Within r2SCAN+rVV10, a Ga atom (in CH3Ga; bonded to C, and to 2 Ni and 2 Si of the surface) of reacted GaMe3 (split into CH3Ga (on Ni and Si) and 2 × CH3 (on Si)) on bare NiSi(010), in the setting Pnma, whose b is the shortest axis (coverage 0.89 per nm²) (remark: the thin slab distorts; the surface is metastable, as it has a lower form; other products may be lower) is found to have an interatomic distance between bonded Ga and C atoms of 1.97 Å, a shortest adsorbate–surface Ga–Ni distance of 2.45 Å, a longest Ga–Ni bond length to the surface of 2.71 Å, a shortest adsorbate–surface Ga–Si distance of 2.50 Å, a longest Ga–Si bond length to the surface of 2.57 Å and a height along the surface normal, measured from the adsorbate-free slab's topmost heavy atom of 1.5 Å.

HfO₂:Sc (Pca2₁, 12.5% cation-site substitution, 3.12% of O sites vacant for charge balance) ((001) film at -2% biaxial strain, one quasi-random Hf28Sc4O62 cell, single domain, axis 1 the long one and 3 along the polarization as counted from fluorite) was studied in PBEsol (remark: not checked against measurements), where its elastic stiffness constant C44 equals 79 GPa, its elastic stiffness constant C55 equals 78 GPa and its elastic stiffness constant C66 equals 119 GPa.

A Zn atom (bonded to 4 O; 2.70 Å from the defect) at interstitial H (charge -1; as a hydroxyl; nearest metals Ga at 2.7 Å, Zn at 2.7 Å, In at 2.9 Å, In at 2.9 Å and In at 3.1 Å) in amorphous oxide with a metal composition of In:Ga:Zn = 2:2:1 was studied in r2SCAN (remark: not checked against measurements; a learned potential made the glass; metals trap two of the electrons, and in HSE06 such forms are almost never as stable as charge +1; without the cell's charged background, about 0.2 eV higher per unit of positive charge; with the core hole its sign may differ), where its initial-state ΔBE(Zn 1s) vs. the Zn mean in the defect-free film equals 0.39 eV and its Zn 1s BE shift (initial state only, same atom, defective minus pristine) equals 0.03 eV.

Substitutional Ge solute on the As site at a coherent (111) twin boundary in boron arsenide (F4̄3m) (a rotation twin, charge -1, relative to its site in the bulk on the polar fault's lower-energy side) was studied in PBEsol on rescaled r2SCAN geometries (VASP) (remark: not checked against measurements; uncertain by about 0.005 eV from the potential step across the fault), where its segregation energy in a hexagonally stacked layer 1.1 Å from the fault centre towards the cation face equals -0.017 eV and its relative energy of the site in a cubic-stacked layer 1.7 Å from the fault centre towards the anion-terminated face equals 0.023 eV.